| Compound | System | Theory | Remark | Core-level Hf 4f binding-energy shift (relative to the same atom without the defect) [eV] |
|---|---|---|---|---|
| a-HfO2/1L-WS2 heterostructure | Hf atom (bonded to 5 O at 1.90 to 2.12 Å; 2.2 Å from the defect's centre; 5.2 Å into the amorphous HfO2 from the interface) at an O vacancy (charge +2; 3.2 Å into the amorphous HfO2 from the interface) in a stack | r²SCAN ΔSCF on HSE06+D3(BJ) geometries | atoms' shifts narrowly missed their lab check; one small model of the interface; the frozen core made Hf's shifts 21% too large in test molecules | 0.77 |